Compound	Symmetry	Case	Method	Result
TaSiC<sub>2</sub>	P3m1, No. 156	+2.25% biaxial strain in the (0001) plane	r²SCAN	N(E) within ~0.2 eV of E<sub>F</sub> 0.166 states/eV per atom
cubic perovskite SrNbO3	Pm-3m	-	SCAN	N(E) within ~0.2 eV of E<sub>F</sub> 0.233 states/eV per atom
W2PtGe5	P4/mmm	-	PBEsol	N(E) within ~0.2 eV of E<sub>F</sub> 0.766 states/eV per atom
InTi	P-6m2, No. 187	-	PBEsol	N(E) within ~0.2 eV of E<sub>F</sub> 1.478 states/eV per atom; average Fermi velocity 2.502 10⁵ m/s; spin polarisation near the Fermi level -12.10 %; largest local spin magnetic moment μ<sub>spin</sub> 0.159 Bohr magnetons
Ru<sub>2</sub>N	P4<sub>2</sub>/mnm, No. 136	-	r²SCAN	N(E) within ~0.2 eV of E<sub>F</sub> 0.847 states/eV per atom
Mo<sub>2</sub>CSi	R-3m, No. 166	-	PBEsol	N(E) within ~0.2 eV of E<sub>F</sub> 0.758 states/eV per atom; average Fermi velocity 4.017 10⁵ m/s
AlRh<sub>4</sub>Zr<sub>2</sub>Sb	R-3m, No. 166	+1% biaxial strain in the (0001) plane	PBEsol	N(E) within ~0.2 eV of E<sub>F</sub> 0.455 states/eV per atom; E<sub>strained</sub> − E<sub>unstrained</sub> 2.727 meV/atom; average in-plane normal stress (+ tensile, − compressive) 2.624 GPa
Mn<sub>2</sub>Te<sub>3</sub>	R-3, No. 148	-	revTPSS	N(E) within ~0.2 eV of E<sub>F</sub> 0.637 states/eV per atom; largest local spin magnetic moment μ<sub>spin</sub> 2.895 Bohr magnetons